Q: What does RPBE//r2SCAN+rVV10 give for an inhibitor layer of aniline (bound by aniline → C6H6N* + ½ H2) on bare molybdenum(110) (1.54 nm² supercell) (remark: r2SCAN+rVV10 missed its lab check on layers' densities and losses)?
A: The reaction energy per added molecule (from 0 to 0.7 per nm²) is -1.16 eV, the reaction energy per added molecule (from 0.7 to 1.3 per nm²) is -0.64 eV, the reaction energy per added molecule (from 1.3 to 2 per nm²) is -0.69 eV, the reaction energy per added molecule (from 2 to 2.6 per nm²) is -0.08 eV and the reaction energy per added molecule (from 2.6 to 3.3 per nm²) is 0.73 eV.

Task: estimate the RPBE//r2SCAN+rVV10 result for an inhibitor layer of butylsilane (bound by SiH3(nBu) → SiC4H11* + ½ H2) on bare copper(111) (1.48 nm² supercell) (remark: r2SCAN+rVV10 missed its lab check on layers' densities and losses; a denser layer of further products may form).
Answer: reaction energy per added molecule (from 5.4 to 6.1 per nm²) 1.44 eV